Simulation summary

formula & symmetry & system & theory & remark & result \\
\hline
adlayer of Cp on Si-terminated tetragonal MoSi2(112) & - & surface cell area 1.65 nm² & r2SCAN+rVV10//rev-vdW-DF2 & not checked against measurements; the surface itself rearranges & mean energy of formation per adsorbate from CH$_4$(g) and H$_2$(g) at 5.4 per nm² 6.52 eV \\
potassium–ruthenium neutral-atom pair in isolation & - & lowest-lying electronic state obtained & scalar-relativistic r2SCAN & - & energy gap between the two lowest electronic configurations found at 1.4 Å 0.30 eV; energy gap between the two lowest electronic configurations found at 1.5 Å 0.67 eV; energy gap between the two lowest electronic configurations found at 1.6 Å 0.88 eV; energy gap between the two lowest electronic configurations found at 1.8 Å 1 eV; energy gap between the two lowest electronic configurations found at 2 Å 0.20 eV; energy gap between the two lowest electronic configurations found at 2.2 Å 0.11 eV \\
Be & P6$_3$/mmc, no. 194 & mode I cleavage on (11$\bar{2}$0), interlayer spacing 1.13 Å at the cleavage plane & DFT-r2SCAN & not checked against measurements & relaxed work of separation W$_{sep}$ in the 1×1 surface cell (both surfaces combined) 4.38 J/m²; rigid W$_{sep}$ (both faces together, unrelaxed) 4.52 J/m²; maximum traction under rigid separation 35.3 GPa; opening displacement at peak traction 0.54 Å; ideal work of separation per severed bond (no relaxation) 0.33 eV \\
La3Pd4Ge4 & Immm & r2SCAN structure, axes a < b < c & HSE06 + Boltzmann transport with a constant mean free path & the same calculation in r2SCAN missed its lab check; so anisotropic that a polycrystal's value can lie far from the mean & 295 K Hall concentration (unsigned, from the mean Hall coefficient) 3.24 ×10²² cm⁻³; 295 K Hall mobility per nm of MFP 1.08 cm²/(V s) \\